Relaxed structures from a DFT study of interstitial O near the interface of orthorhombic Hf0.5Zr0.5O2(100) on amorphous SiO2

They can include metastable forms and reference structures, such as a clean host or a free molecule. Learned potentials proposed many of the starting structures, and made any amorphous part.

A periodic cell (Hf25O175Si37Zr25), relaxed in r2SCAN:
262
Lattice="11.3069 0 0 0.0483 11.343 0 0 0 25.8547" pbc="T T T"
O 9.687 8.03 0.002
O 11.185 10.23 0.041
O 6.616 1.008 0.136
O 2.888 6.022 0.096
O 4.924 7.637 0.201
O 9.17 1.689 0.336
O 7.247 8.815 0.263
O 4.861 4.125 0.387
O 0.257 6.662 0.404
O 2.427 10.9 0.373
Zr 9.173 4.02 0.812
Zr 2.394 1.799 0.962
Hf 3.551 9.289 1.055
Hf 1.32 5.023 1.151
Zr 11.301 8.575 1.209
Hf 5.9 2.774 1.337
Zr 4.649 5.842 1.277
Zr 6.819 10.673 1.277
Hf 10.442 0.55 1.431
Hf 8.24 7.374 1.412
O 4.229 1.6 1.795
O 10.968 3.752 1.774
O 6.588 6.199 1.826
O 8.781 10.668 1.774
O 1.873 8.39 1.864
O 7.674 3.32 2.4
O 5.304 10.052 2.402
O 0.911 1.064 2.463
O 2.016 3.347 2.502
O 3.052 5.527 2.517
O 8.869 5.641 2.615
O 9.918 7.916 2.568
O 6.472 1.009 2.737
O 4.166 7.848 2.661
O 11.039 10.204 2.691
O 5.251 4.087 2.971
O 0.698 6.137 2.998
O 7.481 8.634 2.984
O 2.999 10.705 3.018
O 9.777 1.629 3.085
Zr 4.587 0.498 3.619
Zr 0.218 2.841 3.605
Zr 7.079 5.11 3.623
Zr 2.416 7.339 3.652
Zr 9.254 9.683 3.729
Hf 7.936 1.818 4.003
Hf 3.424 4.057 4.003
Hf 10.272 6.299 4.025
Hf 5.65 8.569 3.966
Hf 1.246 10.889 3.988
O 3.506 1.99 4.467
O 10.316 4.232 4.51
O 5.821 6.518 4.465
O 1.248 8.797 4.492
O 8.087 11.101 4.52
O 0.497 1.284 5.035
O 7.284 3.553 5.044
O 5.062 10.328 5.03
O 2.78 5.795 5.07
O 9.564 8.082 5.068
O 1.67 3.553 5.238
O 8.464 5.818 5.244
O 6.174 1.293 5.331
O 3.933 8.077 5.265
O 10.713 10.378 5.273
O 9.158 2.01 5.748
O 4.675 4.238 5.713
O 0.196 6.527 5.725
O 6.958 8.807 5.677
O 2.478 11.087 5.71
Zr 2.302 1.808 6.294
Zr 9.098 4.074 6.308
Zr 4.582 6.333 6.279
Zr 0.07 8.629 6.283
Zr 6.851 10.891 6.288
Hf 10.36 0.634 6.614
Hf 8.119 7.423 6.602
Hf 3.652 9.682 6.617
Hf 5.852 2.875 6.662
Hf 1.358 5.131 6.651
O 6.427 6.228 7.111
O 1.925 8.563 7.125
O 4.134 1.737 7.191
O 10.947 3.979 7.164
O 8.678 10.832 7.17
O 0.822 1.131 7.607
O 9.891 7.956 7.649
O 7.616 3.434 7.722
O 3.135 5.663 7.676
O 5.404 10.238 7.667
O 11.033 10.221 7.834
O 1.99 3.395 7.946
O 8.777 5.691 7.857
O 4.279 7.983 7.866
O 6.527 1.162 7.987
O 0.751 6.264 8.349
O 7.51 8.564 8.332
O 9.758 1.761 8.421
O 5.231 3.96 8.423
O 3.06 10.819 8.377
Zr 6.939 5.227 8.925
Zr 2.503 7.438 8.882
Zr 9.211 9.748 8.898
Zr 4.745 0.647 8.976
Zr 0.173 2.896 8.963
Hf 10.21 6.432 9.188
Hf 1.214 10.838 9.152
Hf 5.697 8.716 9.298
Hf 7.928 1.937 9.362
Hf 3.42 4.046 9.356
O 1.207 8.779 9.649
O 5.693 6.62 9.687
O 10.302 4.368 9.824
O 3.522 1.979 9.992
O 8.276 11.288 9.971
O 0.62 1.224 10.125
O 9.605 8.169 10.241
O 2.729 5.835 10.26
O 5.147 10.472 10.273
O 7.296 3.715 10.425
O 8.408 5.994 10.414
O 10.709 10.396 10.372
O 3.889 8.216 10.55
O 6.183 1.468 10.649
O 1.596 3.559 10.636
O 7.023 8.967 10.946
O 11.312 6.565 11.024
O 4.656 4.307 11.061
O 2.258 10.851 11.131
O 9.165 2.223 11.152
Zr 2.178 1.568 11.529
Zr 9.04 4.3 11.51
Zr 4.456 6.419 11.46
Zr 0.141 8.685 11.456
Hf 10.008 0.434 11.68
Zr 6.744 10.976 11.702
Hf 8.243 7.581 11.845
Hf 1.235 5.287 11.864
Hf 5.905 3.063 12.132
O 6.389 6.403 12.165
O 1.837 8.247 12.298
Hf 3.363 9.527 12.317
O 10.868 4.017 12.52
O 0.272 1.506 12.633
O 8.476 11.132 12.601
O 3.006 5.836 12.85
O 9.895 8.213 12.892
O 3.48 1.016 12.976
O 8.784 5.836 13.01
O 10.989 10.357 12.956
O 5.171 10.409 13.114
O 6.091 1.289 13.167
O 7.453 3.836 13.246
O 4.619 7.775 13.192
O 1.899 3.308 13.273
Si 0.285 2.903 13.424
O 7.294 8.324 13.535
O 4.538 3.451 13.597
Si 6.111 7.273 13.579
Si 4.793 0.525 13.807
O 0.794 5.882 13.786
Si 10.342 9.309 14.028
Si 7.816 5.182 14.163
O 2.704 9.892 14.177
Si 2.271 6.155 14.339
Si 3.162 3.539 14.397
O 6.493 6.058 14.629
O 0.307 8.744 14.833
O 11.05 2.734 14.885
O 9.205 9.629 15.132
O 2.885 4.915 15.191
O 2.536 7.474 15.209
Si 1.877 8.962 15.192
O 4.74 0.685 15.433
O 2.846 2.374 15.481
O 8.696 4.997 15.502
O 0.356 0.321 15.968
Si 11.068 1.799 16.202
Si 4.077 1.849 16.386
O 9.518 7.372 16.458
O 9.511 1.615 16.59
O 5.044 3.16 16.553
Si 9.218 8.965 16.627
Si 9.407 5.785 16.74
O 1.789 9.59 16.706
O 10.805 5.033 17.071
Si 0.545 10.531 17.148
O 0.551 2.655 17.324
O 7.481 3.076 17.351
O 7.792 9.167 17.419
O 10.453 9.71 17.392
Si 6.019 3.583 17.774
O 3.626 1.431 17.892
Si 8.7 2.178 17.865
Si 11.085 3.827 18.135
O 8.62 5.574 18.119
O 6.076 5.162 18.161
O 0.783 0.047 18.495
O 8.105 0.92 18.669
O 9.736 3.103 18.715
Si 7.087 8.925 18.887
Si 7.321 5.815 19.013
O 5.532 2.749 19.071
O 5.476 9.089 19.164
O 7.307 7.389 19.289
Si 4.211 1.863 19.364
O 0.667 4.346 19.353
O 1.316 6.916 19.676
O 7.811 9.947 19.908
Si 8.451 0.058 19.987
O 0.594 9.401 20.013
Si 0.32 10.977 19.975
O 4.645 0.525 20.132
O 10.071 11.243 20.143
O 3.272 2.673 20.43
O 7.45 5.065 20.431
Si 1.158 5.462 20.38
O 3.112 8.752 20.398
Si 1.576 8.265 20.541
Si 4.716 8.817 20.594
O 2.604 5.106 20.976
O 0.999 0.463 21.138
O 7.939 0.892 21.245
O 5.062 4.369 21.241
O 5.231 7.461 21.323
Si 3.55 3.916 21.476
O 0.144 5.599 21.642
Si 4.662 0.168 21.717
Si 6.575 4.617 21.712
O 5.093 9.951 21.695
O 1.081 8.004 22.066
O 7.221 3.261 22.279
O 3.244 0.387 22.398
Si 7.211 1.664 22.423
O 5.702 1.099 22.526
Si 1.678 0.664 22.577
O 6.5 5.779 22.843
Si 0.439 6.699 22.801
Si 5.475 7.037 22.87
O 3.363 3.688 23.079
O 1.395 2.142 23.179
O 4.074 6.72 23.597
O 10.397 6.908 23.662
O 6.181 8.224 23.741
O 1.192 10.921 23.669
O 8.037 1.334 23.778
O 1.588 6.264 23.831
Si 2.497 2.857 24.179
Si 2.819 6.973 24.616
O 10.004 3.746 24.837
O 3.287 1.704 24.976
Si 10.174 6.522 25.234
O 2.634 8.488 25.15
Si 5.876 8.665 25.247
Si 7.843 1.821 25.278
O 10.819 4.845 25.288
Si 1.116 11.08 25.258
O 7.357 3.321 25.638
O 1.901 3.574 25.576
O 5.186 10.08 25.633
O 0.555 1.197 25.792
O 8.71 5.89 25.822

A periodic cell (Hf25O175Si37Zr25), relaxed in r2SCAN:
262
Lattice="11.3069 0 0 0.0483 11.343 0 0 0 25.8547" pbc="T T T"
O 0.533 0.845 0.048
O 2.784 6.056 0.006
O 6.73 1.131 0.184
O 9.283 2.008 0.341
O 4.702 7.814 0.287
O 7.155 8.823 0.328
O 4.826 4.183 0.401
O 0.159 6.715 0.542
Zr 9.095 4.17 0.949
Zr 0.052 8.832 0.894
Zr 2.359 1.753 1.023
Hf 1.061 4.955 0.957
Zr 4.578 5.931 1.236
Zr 6.815 10.747 1.279
Hf 5.87 2.848 1.353
Hf 8.262 7.453 1.417
Hf 3.61 9.454 1.415
Hf 10.393 0.744 1.531
O 8.765 10.789 1.742
O 4.214 1.629 1.791
O 10.888 3.69 1.85
O 6.528 6.264 1.841
O 1.859 8.403 1.831
O 2.019 3.419 2.437
O 7.649 3.372 2.434
O 9.969 7.988 2.526
O 5.342 10.136 2.506
O 0.888 1.178 2.552
O 3.147 5.615 2.57
O 8.857 5.665 2.595
O 11.052 10.303 2.619
O 6.446 1.092 2.753
O 4.132 7.942 2.797
O 2.949 10.843 2.868
O 5.257 4.058 3.017
O 0.701 6.037 3.028
O 7.503 8.681 3.018
O 9.741 1.713 3.234
Zr 7.029 5.166 3.637
Zr 2.311 7.322 3.624
Zr 4.635 0.6 3.685
Zr 0.24 2.948 3.674
Zr 9.291 9.721 3.679
Hf 3.409 4.129 3.99
Hf 10.268 6.382 3.995
Hf 5.673 8.602 4.037
Hf 1.196 10.961 4.005
Hf 7.91 1.87 4.054
O 3.468 2.04 4.455
O 10.284 4.301 4.544
O 5.815 6.556 4.503
O 1.254 8.871 4.482
O 8.062 11.127 4.521
O 5.032 10.384 5.048
O 0.475 1.352 5.079
O 7.262 3.619 5.081
O 2.762 5.846 5.102
O 9.561 8.157 5.067
O 1.666 3.61 5.244
O 8.452 5.894 5.226
O 10.72 10.447 5.244
O 6.125 1.342 5.33
O 3.963 8.116 5.344
O 4.651 4.278 5.721
O 0.2 6.598 5.702
O 6.937 8.852 5.725
O 2.486 11.134 5.67
O 9.099 2.059 5.819
Zr 2.293 1.856 6.308
Zr 9.082 4.142 6.314
Zr 4.563 6.374 6.312
Zr 0.065 8.686 6.274
Zr 6.85 10.936 6.298
Hf 10.341 0.689 6.629
Hf 8.121 7.466 6.611
Hf 3.641 9.72 6.631
Hf 5.837 2.938 6.682
Hf 1.342 5.188 6.66
O 6.424 6.273 7.13
O 1.908 8.61 7.136
O 4.125 1.78 7.196
O 10.937 4.019 7.17
O 8.672 10.861 7.175
O 0.818 1.167 7.613
O 3.116 5.704 7.699
O 9.893 7.997 7.653
O 5.4 10.274 7.676
O 7.605 3.485 7.751
O 11.022 10.266 7.824
O 8.774 5.737 7.857
O 4.256 8.027 7.91
O 6.524 1.201 7.977
O 1.98 3.435 7.951
O 9.758 1.788 8.444
O 5.215 4.006 8.429
O 0.734 6.303 8.351
O 7.509 8.594 8.356
O 3.048 10.87 8.377
Zr 6.932 5.27 8.938
Zr 2.487 7.475 8.904
Zr 9.208 9.778 8.902
Zr 4.741 0.682 8.976
Zr 0.167 2.931 8.97
Hf 10.2 6.471 9.201
Hf 1.203 10.873 9.151
Hf 5.689 8.746 9.308
Hf 7.918 1.976 9.364
Hf 3.406 4.081 9.372
O 5.679 6.651 9.704
O 1.185 8.812 9.651
O 10.296 4.4 9.835
O 3.516 2.009 10.003
O 8.265 11.316 9.976
O 0.624 1.258 10.12
O 2.711 5.867 10.275
O 9.595 8.202 10.252
O 5.131 10.504 10.275
O 7.285 3.747 10.434
O 8.4 6.024 10.419
O 10.7 10.43 10.371
O 6.173 1.5 10.632
O 3.88 8.247 10.57
O 1.591 3.586 10.654
O 11.301 6.592 11.034
O 7.005 8.989 10.967
O 4.649 4.337 11.064
O 2.236 10.87 11.127
O 9.147 2.246 11.16
Zr 2.168 1.586 11.536
Zr 9.029 4.322 11.517
Zr 4.442 6.445 11.476
Zr 0.134 8.717 11.466
Hf 9.983 0.452 11.684
Zr 6.739 11.002 11.69
Hf 1.213 5.305 11.876
Hf 8.228 7.603 11.859
Hf 5.893 3.084 12.126
O 6.38 6.413 12.175
O 1.833 8.262 12.29
Hf 3.358 9.556 12.303
O 10.854 4.024 12.533
O 0.257 1.51 12.616
O 8.461 11.145 12.612
O 2.995 5.823 12.857
O 9.885 8.225 12.898
O 3.466 0.985 12.975
O 8.774 5.848 13.016
O 10.971 10.371 12.961
O 6.077 1.298 13.143
O 5.181 10.404 13.099
O 7.44 3.845 13.248
O 4.61 7.774 13.208
O 1.871 3.281 13.314
Si 0.252 2.893 13.433
O 4.509 3.435 13.582
Si 6.102 7.274 13.595
O 7.288 8.323 13.558
Si 4.796 0.516 13.792
O 0.785 5.874 13.804
Si 10.334 9.317 14.037
Si 7.808 5.186 14.168
O 2.711 9.886 14.168
Si 2.269 6.13 14.349
Si 3.15 3.513 14.415
O 6.485 6.055 14.639
O 0.312 8.739 14.813
O 10.951 2.667 14.865
O 2.875 4.891 15.205
O 2.546 7.456 15.198
Si 1.887 8.939 15.165
O 9.205 9.63 15.152
O 4.774 0.661 15.417
O 2.874 2.344 15.505
O 8.696 4.987 15.499
O 0.335 0.264 15.927
Si 11.032 1.732 16.185
Si 4.134 1.827 16.377
O 9.536 7.358 16.423
O 5.099 3.146 16.497
Si 9.224 8.943 16.639
O 9.502 1.521 16.658
Si 9.439 5.773 16.719
O 1.812 9.549 16.68
O 10.837 5.01 17.026
Si 0.564 10.481 17.111
O 0.555 2.605 17.261
O 7.527 3.083 17.342
O 10.476 9.668 17.394
O 7.807 9.127 17.459
Si 6.061 3.628 17.707
O 3.75 1.393 17.894
Si 8.716 2.176 17.908
O 6.128 5.224 18.018
Si 11.135 3.799 18.081
O 8.68 5.596 18.119
O 0.919 11.326 18.441
O 9.785 3.113 18.702
O 8.08 0.988 18.786
Si 7.106 8.903 18.94
O 5.55 2.885 19.044
Si 7.342 5.811 18.959
O 0.782 4.292 19.258
O 7.336 7.364 19.344
O 5.495 9.042 19.259
Si 4.323 1.883 19.351
O 1.374 6.854 19.662
O 7.844 9.947 19.929
Si 0.401 10.926 19.917
Si 8.527 0.04 20.015
O 0.625 9.345 20.018
O 10.151 11.219 20.026
O 4.91 0.605 20.133
O 7.385 4.953 20.312
Si 1.202 5.388 20.34
O 3.319 2.644 20.379
O 3.109 8.697 20.491
Si 1.571 8.187 20.568
Si 4.713 8.778 20.685
O 1.122 0.434 21.031
O 2.634 5.04 20.994
O 8.161 0.791 21.372
O 5.08 4.256 21.447
O 5.198 7.428 21.442
Si 3.54 3.819 21.51
O 0.105 5.472 21.539
Si 4.815 0.211 21.706
Si 6.641 4.551 21.681
O 5.079 9.963 21.733
O 0.991 7.851 22.049
O 7.365 3.217 22.208
O 3.405 0.635 22.3
Si 1.815 0.486 22.481
Si 7.378 1.634 22.461
O 5.892 1.026 22.588
O 6.732 5.778 22.742
Si 0.389 6.514 22.763
Si 5.566 6.889 22.927
O 3.184 3.479 23.059
O 1.641 10.436 23.232
O 1.298 1.784 23.299
O 1.625 5.956 23.649
O 4.317 6.157 23.665
O 10.389 6.659 23.687
O 8.18 1.435 23.851
O 6.074 8.127 23.864
O 3.005 8.26 24.085
Si 2.392 2.621 24.187
Si 2.914 6.642 24.339
Si 1.944 9.456 24.461
O 0.633 8.657 24.861
O 3.263 1.594 25.077
Si 7.923 1.977 25.317
Si 10.18 6.463 25.3
Si 5.765 8.723 25.321
O 1.74 3.393 25.535
O 10.66 4.768 25.506
O 7.392 3.474 25.641
O 5.223 10.204 25.713
O 8.636 5.949 25.844
O 9.636 8.069 25.825
O 2.492 10.214 25.801
O 11.113 10.941 25.789

A periodic cell (Hf25O175Si37Zr25), relaxed in r2SCAN:
262
Lattice="11.3069 0 0 0.0483 11.343 0 0 0 25.8547" pbc="T T T"
O 9.72 8.008 0.028
O 11.191 10.284 0.118
O 6.836 1.088 0.202
O 2.906 6.02 0.157
O 4.976 7.674 0.226
O 7.298 8.86 0.243
O 0.379 6.8 0.319
O 9.39 1.985 0.425
O 4.943 4.151 0.384
O 2.46 10.935 0.352
Hf 1.129 4.991 0.948
Zr 2.451 1.853 0.95
Zr 9.149 4.162 0.978
Hf 3.587 9.324 1.05
Zr 11.32 8.601 1.239
Hf 5.95 2.798 1.346
Zr 4.674 5.862 1.298
Zr 6.872 10.695 1.29
Hf 8.25 7.426 1.408
Hf 10.509 0.621 1.491
O 4.29 1.62 1.761
O 8.831 10.773 1.776
O 10.954 3.767 1.873
O 6.619 6.23 1.866
O 1.902 8.481 1.885
O 2.065 3.431 2.433
O 7.707 3.351 2.429
O 5.332 10.117 2.402
O 0.973 1.115 2.486
O 8.913 5.642 2.604
O 9.915 7.953 2.584
O 3.221 5.614 2.659
O 4.194 7.941 2.658
O 11.067 10.248 2.736
O 6.511 1.046 2.759
O 0.725 6.196 2.943
O 5.309 4.062 2.992
O 7.496 8.732 2.953
O 3.035 10.764 3.032
O 9.828 1.655 3.152
Zr 4.626 0.543 3.624
Zr 0.296 2.888 3.638
Zr 2.454 7.364 3.628
Zr 7.08 5.147 3.662
Zr 9.291 9.728 3.751
Hf 7.976 1.846 4.03
Hf 3.459 4.111 4.02
Hf 10.332 6.331 4.033
Hf 5.671 8.627 3.965
Hf 1.294 10.913 4.009
O 3.521 2.022 4.456
O 10.363 4.276 4.533
O 5.846 6.566 4.472
O 1.28 8.827 4.517
O 8.122 11.14 4.543
O 5.094 10.373 5.036
O 0.538 1.315 5.055
O 7.322 3.589 5.067
O 2.783 5.848 5.131
O 9.599 8.121 5.075
O 1.706 3.593 5.234
O 8.491 5.862 5.234
O 6.208 1.331 5.346
O 3.971 8.119 5.271
O 10.74 10.413 5.301
O 4.716 4.286 5.716
O 0.213 6.556 5.732
O 6.997 8.846 5.672
O 2.51 11.117 5.733
O 9.188 2.05 5.78
Zr 2.336 1.841 6.301
Zr 9.134 4.117 6.315
Zr 4.602 6.381 6.293
Zr 0.104 8.664 6.293
Zr 6.882 10.927 6.302
Hf 10.393 0.669 6.63
Hf 8.149 7.462 6.604
Hf 3.683 9.714 6.627
Hf 5.887 2.913 6.673
Hf 1.394 5.171 6.668
O 6.456 6.268 7.115
O 1.957 8.596 7.144
O 4.171 1.768 7.189
O 10.981 4.01 7.173
O 8.707 10.867 7.187
O 0.857 1.163 7.616
O 7.651 3.47 7.735
O 3.175 5.694 7.71
O 9.918 7.99 7.659
O 5.433 10.27 7.669
O 2.028 3.427 7.934
O 8.805 5.727 7.856
O 4.308 8.017 7.878
O 11.063 10.253 7.851
O 6.561 1.195 7.994
O 7.537 8.601 8.336
O 9.792 1.786 8.441
O 5.263 3.993 8.426
O 0.78 6.301 8.355
O 3.093 10.849 8.392
Zr 6.966 5.26 8.927
Zr 2.532 7.478 8.899
Zr 9.242 9.781 8.907
Zr 4.777 0.68 8.977
Zr 0.206 2.93 8.964
Hf 10.235 6.465 9.194
Hf 1.246 10.864 9.162
Hf 5.728 8.747 9.305
Hf 7.962 1.969 9.368
Hf 3.447 4.092 9.353
O 5.72 6.652 9.697
O 1.229 8.807 9.667
O 10.318 4.397 9.822
O 3.555 2.016 9.986
O 8.307 11.318 9.99
O 0.656 1.252 10.122
O 2.752 5.874 10.275
O 9.625 8.2 10.251
O 5.188 10.505 10.267
O 7.32 3.744 10.425
O 8.43 6.023 10.42
O 10.737 10.428 10.391
O 6.21 1.496 10.649
O 1.615 3.6 10.607
O 3.914 8.254 10.57
O 11.332 6.596 11.026
O 7.047 8.991 10.959
O 4.678 4.342 11.058
O 2.284 10.874 11.144
O 9.187 2.251 11.166
Zr 2.209 1.601 11.51
Zr 9.064 4.327 11.514
Zr 4.484 6.453 11.469
Zr 0.155 8.715 11.468
Hf 10.021 0.46 11.697
Zr 6.766 11.003 11.706
Hf 1.266 5.325 11.86
Hf 8.262 7.601 11.855
Hf 5.931 3.088 12.114
O 6.412 6.421 12.179
O 1.847 8.273 12.32
Hf 3.368 9.55 12.346
O 10.898 4.05 12.507
O 0.307 1.532 12.625
O 8.489 11.161 12.62
O 3.028 5.883 12.855
O 9.918 8.223 12.897
O 3.504 1.054 12.959
O 8.807 5.852 13.028
O 10.986 10.38 12.985
O 5.183 10.434 13.112
O 6.109 1.316 13.168
O 1.944 3.37 13.202
O 7.476 3.849 13.23
O 4.645 7.796 13.215
Si 0.338 2.94 13.393
O 7.316 8.342 13.544
O 4.583 3.504 13.588
Si 6.137 7.288 13.596
Si 4.808 0.553 13.796
O 0.814 5.917 13.784
Si 10.344 9.314 14.045
Si 7.834 5.18 14.166
O 2.706 9.923 14.21
Si 3.189 3.601 14.348
Si 2.286 6.202 14.344
O 6.526 6.073 14.643
O 11.186 2.783 14.877
O 0.311 8.762 14.854
O 9.188 9.569 15.148
O 2.909 4.954 15.178
O 2.54 7.511 15.235
Si 1.875 8.998 15.229
O 4.718 0.7 15.419
O 2.834 2.414 15.389
O 8.696 4.927 15.505
O 0.291 0.299 15.975
Si 11.093 1.818 16.162
Si 4.012 1.865 16.334
O 9.503 1.752 16.436
O 9.512 7.287 16.477
O 5.015 3.129 16.598
Si 9.195 8.878 16.629
O 1.753 9.623 16.746
Si 9.388 5.702 16.763
O 10.784 4.965 17.123
Si 0.466 10.52 17.17
O 0.57 2.609 17.332
O 7.757 9.034 17.41
O 10.412 9.637 17.405
O 7.429 2.918 17.467
O 3.41 1.461 17.781
Si 8.737 2.077 17.812
Si 5.968 3.419 17.875
O 8.561 5.454 18.113
Si 11.079 3.744 18.166
O 6.037 4.976 18.339
O 0.58 0.06 18.526
O 8.346 0.657 18.459
O 9.739 2.983 18.723
Si 7.045 8.79 18.869
O 5.431 2.458 19.071
Si 7.318 5.686 19.084
O 5.425 8.897 19.109
Si 3.985 1.743 19.281
O 7.313 7.272 19.323
O 0.644 4.247 19.401
O 1.198 6.843 19.68
O 4.083 0.276 19.929
O 7.683 9.886 19.875
Si 8.471 11.29 19.902
O 0.673 9.383 19.997
Si 0.233 10.917 20.02
O 9.977 11.005 20.33
O 3.197 2.644 20.393
Si 1.156 5.386 20.392
O 3.104 8.545 20.413
O 7.518 4.976 20.522
Si 1.54 8.173 20.545
Si 4.701 8.677 20.563
O 7.81 1.022 20.924
O 2.66 5.106 20.891
O 0.887 0.465 21.152
O 5.098 4.284 21.191
Si 3.564 3.884 21.409
O 5.274 7.386 21.359
Si 4.4 0.044 21.502
O 5.061 9.908 21.566
O 0.212 5.469 21.711
Si 6.578 4.541 21.766
O 5.395 1.221 21.97
Si 6.943 1.583 22.132
O 1.016 7.935 22.064
O 3.116 0.169 22.425
O 7.163 3.156 22.375
Si 1.582 0.605 22.589
Si 0.454 6.615 22.838
O 6.483 5.696 22.898
Si 5.498 6.99 22.916
O 3.355 3.676 23.008
O 1.403 2.106 23.165
O 7.287 0.717 23.495
O 4.102 6.688 23.65
O 10.406 6.779 23.693
O 6.207 8.203 23.747
O 1.062 10.914 23.707
O 1.631 6.241 23.861
O 8.593 1.219 23.975
Si 2.517 2.845 24.124
Si 2.848 6.963 24.667
O 3.341 1.746 24.957
O 2.693 8.493 25.159
Si 5.915 8.697 25.244
Si 10.217 6.465 25.287
Si 1.114 11.107 25.293
Si 8.059 1.907 25.366
O 1.889 3.591 25.48
O 10.714 4.818 25.534
O 7.512 3.409 25.601
O 5.246 10.125 25.627
O 0.601 1.243 25.814
O 8.665 5.927 25.831
